DFT results

We ran LAK on r²SCAN geometries on InAs (space group F-43m) doped with Hg to 1.1×10²¹ cm⁻³ (6.25% substitution of In) (periodic array of neutral dopants, at the undoped r2SCAN+rVV10 lattice, no spin-orbit coupling) (remark: not checked against measurements) and found that its Fermi level below the valence band edge (undoped host with as many holes in jellium) is 0.271 eV.